TaHfSe4 (P2/m), sheet, 1 layer
functional: PBE+D3(BJ)
density of states within about 0.2 eV of the Fermi level: 0.358 states/eV per atom